Simulation summary

Task: estimate the r²SCAN result for Na2Ag2TiSe4 [C222].
Answer: electron effective mass m* 1.25 m_0

Task: estimate the AM05 result for LiZnPO4 [I-4].
Answer: computed band gap E_g 4.3 eV

Task: estimate the HSE06 result for Hf2ZrRh [P4/mmm] (-1.6% uniaxial strain along [110]).
Answer: frequency of the lowest Γ-point optical mode (negative values denote imaginary frequencies) 75.99 cm⁻¹

Task: estimate the HLE17 result for Ca5MgSSe5 [Cm].
Answer: hole effective mass (harmonic mean over directions) 0.540 m_0

Q: What does TPSS give for CsAcSe2 [P63/mmc] (+1.6% biaxial strain in the (11-20) plane, other dimensions held)?
A: The computed band gap E_g is 2.6 eV.

Q: What does PBEsol give for Zn5Hg3S8 [P3m1]?
A: The cell volume per atom is 21 Å³ per atom.

Task: estimate the PBEsol result for ordered BaIn0.5Al1.5 [Cm].
Answer: ΔE_f -0.3 eV/atom

Task: estimate the PBEsol result for NaIO3 [R3c].
Answer: static dielectric constant κ 9

Q: What does SCAN give for Y2PtAu [P4/mmm]?
A: The cell volume per atom is 22 Å³ per atom.

Task: estimate the v2-sregTM result for AgGa3As2Se2 [P-4m2].
Answer: computed minimum direct band gap 0.335 eV

Q: What does HSE06 give for AgZn2Ga [R3m]?
A: The cell volume per atom is 16 Å³ per atom.

Q: What does PBEsol give for AuInSn [P42/mmc]?
A: The bulk resistivity at room temperature is 13 μΩ·cm.

Q: What does MGGAC give for ordered LaHf0.5Zr0.5NO2 [C2]?
A: The electron effective mass m* is 0.67 m_0.

Task: estimate the PBEsol+SOC result for CoFeSb [P4/nmm].
Answer: net spin moment 1.3 μB/atom

Task: estimate the HSE06+D3 result for TiTeHI [R3m] (on the lattice of TiSeHI).
Answer: computed minimum direct band gap 2.107 eV

Q: What does PBEsol give for diamond (C) (+2.4% biaxial strain in the (110) plane)?
A: The strain-induced change in total energy is 23.14 meV atom⁻¹ and the direction-averaged in-plane stress σ_ip (positive for tension) is 27.28 GPa.

Q: What does r²SCAN give for K2PtH4 [I4/mmm]?
A: The computed band gap E_g is 3.0 eV.

Q: What does r²SCAN+D3(BJ) give for TiS3 [Cmcm]?
A: The frequency of the lowest Γ-point optical mode (negative values denote imaginary frequencies) is 71.02 cm⁻¹.

Task: estimate the r²SCAN+SOC result for ordered Pt5Sn0.5Ge0.5 [P-1].
Answer: cell volume per atom 16 Å³ per atom

Task: estimate the PBEsol result for Sc3As2S [Immm] (at 5 GPa).
Answer: electronic density of states near the Fermi level (within about 0.2 eV) 0.279 states/eV per atom

Q: What does BLYP give for YPdZnGe2 [I-4m2] (remark: doubtful: it includes the strain energy of another functional's geometry)?
A: The ΔE_f is -0.5 eV/atom.

Q: What does PBEsol give for B6PAs3Sb2 [P3m1] (remark: doubtful)?
A: The static dielectric constant κ is 11.

Q: What does r²SCAN+SOC give for Cs2KAt3 [P-3m1]?
A: The computed band gap E_g is 2.8 eV.

Q: What does PBEsol give for ordered MnCd0.5Zn0.5O2 [I-42m] (remark: not the ground state)?
A: The frequency of the lowest Γ-point optical mode (negative values denote imaginary frequencies) is 84.10 cm⁻¹.

Task: estimate the r²SCAN+D3(BJ) result for TiMoS3Te [P3m1] (at 4 GPa).
Answer: computed band gap E_g 0.0 eV

Q: What does MACE-MPA-0 (machine-learned potential) give for Nb4W [I4/m] (+0.75% biaxial strain in the (001) plane)?
A: The strain-induced change in total energy is 1.110 meV atom⁻¹ and the direction-averaged in-plane stress σ_ip (positive for tension) is 1.352 GPa.

Task: estimate the r²SCAN result for CrB-type YCo [Cmcm].
Answer: frequency of the lowest Γ-point optical mode (negative values denote imaginary frequencies) 92.68 cm⁻¹

Task: estimate the HSE06 result for In6P4SbAs [Cm] (+3% biaxial strain in the (010) plane).
Answer: computed band gap E_g 0.0 eV

Q: What does GW (G0W0 from HSE06) give for GaMoO4F [P4/nmm] (at 12 GPa)?
A: The computed band gap E_g is 6.0 eV.

Task: estimate the vdW-DF3-opt1 result for ordered PbCdS1.5Te0.5 [Pm].
Answer: computed minimum direct band gap 1.089 eV

Task: estimate the HSE06 result for ZrO2 [P42/nmc] (remark: doubtful: it includes the strain energy of another functional's geometry).
Answer: ΔE_f -3.6 eV/atom
In experiments on ZrO2 (baddeleyite, P21/c), the formation enthalpy is -1097.5 kJ/mol (298.15 K).

Task: estimate the TASK result for K3Sc3Se2STe3 [Cm] (+0.8% uniaxial strain along [100]).
Answer: computed band gap E_g 1.7 eV